DFT results

Compound & Symmetry & System & Theory & Remark & ΔE vs. Cmcm order [meV atom⁻¹] \\
\hline
triclinic ZnCaBaSe$_3$ & P1 & P1 atomic arrangement with 61% mixed pairs & DFT-PBEsol & - & 40.56 \\
orthorhombic Ag$_2$Cu$_2$Rh$_3$ & Amm2 & - & r2SCAN+D3(BJ)-ATM & doubtful: it includes the strain energy of another functional's geometry & -15.40 \\
Zr3GeP & Cm & Cm order with 50% unlike pairs & DFT-HSE06 & doubtful: it includes the strain energy of another functional's geometry & 120.2 \\